DFT results

compound & case & method & local moment of the impurity atom [μB] & ΔM_tot (defective minus pristine cell) [μB] \\
\hline
hcp cobalt & Ti–vacancy pair, minimum-energy geometry along the jump path & RPBE & -0.8 & -5.2 \\